Computed values

crystal; symmetry; system; method; result
Mg2TlAlCl8; Cmmm; at 0.5 GPa; HSE06@PBE; theoretical Eg (direct) 3.695 eV
V3B4 (vanadium boride); #71; biaxially strained by +1% in the (010) plane; GGA-PBEsol; "near-Fermi-level density of states (DOS, window half-width ≈ 0.2 eV) 0.406 states/eV per atom; total energy per atom referenced to zero strain 3.437 meV/atom; mean in-plane normal stress in the tension-positive convention 6.609 GPa"